Simulation summary

1. Cu$_{2}$TlInTe$_{4}$ (C2): SOGGA (remark: doubtful: it includes the strain energy of another functional's geometry) formation energy referenced to the I-42d phases of CuInTe$_{2}$ and CuTlTe$_{2}$ 0.505 meV per atom
2. Cu$_{4}$TlIn$_{3}$Te$_{8}$ (C2): SOGGA (remark: doubtful: it includes the strain energy of another functional's geometry) formation energy referenced to the I-42d phases of CuInTe$_{2}$ and CuTlTe$_{2}$ 0.655 meV per atom